Computed values

## orthorhombic Cu4 Sc1 Y1 Zr6 [Pmm2]
MACE-MPA-0 (machine-learned potential) results
ΔE relative to the I4mm configuration: -0.070 meV/atom

## cubic Ba1 Rh1 Si1 [P2_13], -3% biaxial strain in the (110) plane
DFT-LDA results
DOS near E_F (about ±0.4 eV): 0.677 states/eV per atom

## BaSn2O3 [C2/c], at 1 GPa
GGA-PBEsol results
V/N: 19.8 Å3/atom

## Cu4Cl2IBr [I-4]
GGA-PBEsol results
m_h* (harmonic average over directions): 0.538 m0

## tetragonal Cs1 Fe2 P2 [I4/mmm]
optB88-vdW results
computed energy band gap: 0.00 eV

## orthorhombic C3 Si2 Ti1 [Cmc2_1]
PET-OMat-S (machine-learned potential) results
enthalpy of formation: -0.17 eV/atom

## orthorhombic Cr5 Ta1 [Cmmm]
HSE06 hybrid DFT results
DOS near E_F (about ±0.2 eV): 0.426 states/eV per atom

## orthorhombic N1 O2 Sr1 Ta1 [Pmc2_1], -2% uniaxial strain along [010]
GGA-PBEsol results
V/N: 13.0 Å3/atom

## orthorhombic Co14 Fe1 Pt1 [Amm2]
GGA-PBEsol results
DOS near E_F (about ±0.4 eV): 1.032 states/eV per atom
spin polarization around the Fermi energy: -48.43 %
max. atomic spin moment m_s: 2.538 μ_B

## tetragonal Pt8 Sn1 [I4/mmm], +1.6% biaxial strain in the (110) plane
DFT-LDA results
computed energy band gap: 0.00 eV

## zeta-Fe2N-type CV2, +2% uniaxial strain along [100]
r2SCAN meta-GGA results
maximum distance from V to its first-shell neighbors: 2.039 angstrom
mean transverse strain ε_trans: -0.528 %

## orthorhombic Cd1 Ge1 Rb2 [Cmcm], on the lattice of Rb2CdPb
HSE06 hybrid DFT results
average nearest-neighbor distance: 3.275 angstrom
mean Ge-site bond distance (CN = 2): 2.656 angstrom

## hexagonal As1 Bi2 Hf6 [P-62m], on the lattice of Hf6Sb2As
r2SCAN meta-GGA results
DOS near E_F (about ±0.2 eV): 0.601 states/eV per atom
G_Hill: 54.10 GPa
E_Hill: 143.9 GPa
elastic stiffness constant C11: 208.3 GPa
elastic stiffness constant C12: 122.1 GPa
elastic stiffness constant C13: 106.1 GPa

## orthorhombic Ca4 Mn3 Zn1 [Pmm2]
AM05 results
V/N: 24.5 Å3/atom

## Co3Si2 [R-3m]
GGA-PBEsol results
DOS near E_F (about ±0.2 eV): 0.978 states/eV per atom
spin polarization around the Fermi energy: -31.67 %
max. atomic spin moment m_s: 0.223 μ_B

## FePt2Ni3 [Pmmm], at 4 GPa
PBEsol+DMFT results
largest local d moment surviving at long times in the paramagnet: 2.568 μ_B
largest unscreened (instantaneous) d-shell local moment: 2.794 μ_B

## rhombohedral Pb3 Pt2 Se3 Te2 [R-3m]
r2SCAN meta-GGA results
enthalpy of formation: -0.24 eV/atom

## orthorhombic neptunium diarsenide [Cmce]
GGA-PBEsol results
magnetic moment: 1.20 μB/atom

## Mg2Al3GaTe8 [C2]
GGA-PBEsol results
conduction-band effective mass: 0.38 m0

## tetragonal Ag1 Cr1 Li1 O4 [I-4]
GGA-PBEsol results
computed smallest direct gap: 1.641 eV

## GaBAs2 [Cm]
PET-OMAD-S (machine-learned potential) results
V/N: 17.8 Å3/atom

## rhombohedral I2 La2 Pb1 [R-3m]
r²SCAN+rVV10 results
computed energy band gap: 0.40 eV

## orthorhombic B3 Ba2 N6 Na1 Sr2 [Fmmm], on the lattice of NaSr2Pb2B3N6
HSE12 results
computed smallest direct gap: 4.029 eV
m_h* (harmonic average over directions): 0.684 m0

## rhombohedral B1 In4 P5 [R3m], on the lattice of Ga4BP5
HSE12 results
remark: doubtful
computed energy band gap: 0.65 eV

## triclinic C18H10Cl2O2Te2 [P-1]
HSE06+D3(BJ) results
remark: doubtful
m_h* (harmonic average over directions): 3.030 m0

## B2 CoGa [Pm-3m], at 20 GPa
HISS results
computed energy band gap: 0.00 eV

## tetragonal Br4 Ge1 K2 [I4/mmm]
GGA-PBEsol results
V/N: 34.3 Å3/atom

## monoclinic bismuth telluride [P2_1/m]
r²SCAN+D4 results
m_h* (harmonic average over directions): 0.420 m0
median energy of optical excitations: 2.383 eV
experiment: Bi2Te3 (R-3m): hole mass = 0.21 m_e (300 K)

## monoclinic Hg1 Mg2 S1 Se3 Zn1 [Pm], at 2 GPa
HSE06 hybrid DFT results
computed smallest direct gap: 1.949 eV
m_h* (harmonic average over directions): 0.378 m0

## Tl2Mn3Se4 [Fmmm]
GGA-PBEsol results
remark: not the ground state
enthalpy of formation: -0.23 eV/atom

## zirconium diselenide, 2D sheet
HSE06 hybrid DFT results
ionization potential: 6.19 eV

## InF3 [R-3c], -2% biaxial strain in the (0001) plane
PBE0@PBE results
computed smallest direct gap: 7.219 eV
experiment: unstrained InF3 (R-3c): band gap = 8.2 eV